Q: What does r2SCAN molecular dynamics give for one impact of a neutral 25 eV F atom on Si(100)-(2×1), with one Cl on each dimer atom (incident along the normal, aimed at a point 0.1 Å from the highest Si atom, on a line that passes 0.75 Å from Cl 1.9 Å above the top and 0.10 Å from Si at the top, slab at 0 K) (remark: not checked against measurements; one trajectory, not a mean)?
A: The kinetic energy of the Cl ejected from the front is 4.35 eV and the exit angle of the Cl ejected from the front (from the normal) is 49 degrees.